DFT results

Compound; Space group; Case; Functional; Remark; E_form [eV atom⁻¹]; experimental value
HgF; Fm-3m; -; SevenNet-l3i5 (machine-learned potential); doubtful: it includes the strain energy of another functional's geometry; -0.91; Hg2F2 (I4/mmm): formation enthalpy -485 kJ/mol
Sn₄AgAuNiCo; Cm; -; PBEsol; -; -0.16; -
ordered HgS₀.₆Se₀.₄; Cm; -; PBEsol; -; -0.18; -
Ni₄Ta; R-3m; -; BEEF-vdW; -; 0.14; -
CrPd3Au; C2/c; spins ferromagnetic; r2SCAN; doubtful: it includes the strain energy of another functional's geometry; -0.12; -
ordered W₀.₅Mo₀.₅O₃; Cmmm; -; PBEsol; -; -2.07; -
WNi8; I4/mmm; -; N12; -; -0.08; -
BiCaBa; P4/nmm; -; r2SCAN; -; -0.90; -
CuBaSO; Pmmm; -; r2SCAN; -; -1.31; -
Ba₂SO; Pmma; -; PBEsol; -; -2.22; -
SnGe2Si3N8; Cc; -; PBEsol; -; -0.59; -
Ti2Mo5; I4/mmm; -; SevenNet-l3i5 (machine-learned potential); -; -0.18; -
Cu₃Ni; Pmm2; -; PET-OMat-S (machine-learned potential); -; 0.02; -
HfMg₂SbO₆; R3; -; SevenNet-0 (machine-learned potential); -; -2.51; -
ordered In₀.₅Sc₀.₅N; P-3m1; P-3m1 ordered phase, 25% dissimilar pairs; r²SCAN+rVV10; -; -1.08; -
Mn2Cr3AlS8; R-3m; -; LDA; doubtful: it includes the strain energy of another functional's geometry; -0.67; -
Al₃Cu₂CoTaScLi; Pm; -; PET-OMat-S (machine-learned potential); -; -0.25; -
ordered MnP₀.₂₅Sb₀.₆₂₅As₀.₁₂₅; Cm; -; r2SCAN; doubtful: it includes the strain energy of another functional's geometry; -0.06; -
ordered Ge₀.₅Sn₀.₂₅Si₀.₂₅O₂; Pmmm; -; TPSS; doubtful: it includes the strain energy of another functional's geometry; -1.89; -
perovskite MgKF₃; -; -; PET-MAD-S 1.6 (machine-learned potential); -; -3.60; -
ZrPtS4; P-1; -; LAK; doubtful: it includes the strain energy of another functional's geometry; -1.08; -
CuZnS2; P3m1; -; r²SCAN+D3(BJ); doubtful: it includes the strain energy of another functional's geometry; -0.63; -
CoV₂; I4/mcm; -; RPA@r²SCAN; -; -0.05; -
Cu₃AgPd; C2/c; -; HSE06; doubtful: it includes the strain energy of another functional's geometry; -0.07; -
Hg₂MgS₃; Cc; -; r2SCAN; -; -0.70; -
ordered Ba₀.₅Sr₀.₅TeO₄; P-3m1; -; LDA; -; -1.93; -
BiCa₈PTe₄Br₂; C222; -; vdW-DF-cx; doubtful: it includes the strain energy of another functional's geometry; -1.69; -
WNb₂Ta₃C₆; P3m1; -; LDA; doubtful: it includes the strain energy of another functional's geometry; -0.53; -
Pb₂Ir₂Mg; Pmmn; -; PET-MAD-S 1.6 (machine-learned potential); -; -0.02; -
W₂TaHfSi₄C₈; Cm; -; PBEsol; -; 0.11; -
ReSrTeO₆; P312; -; HSE06; -; -1.63; -
Hf3Zr2WN6; P3m1; -; LDA; doubtful: it includes the strain energy of another functional's geometry; -1.79; -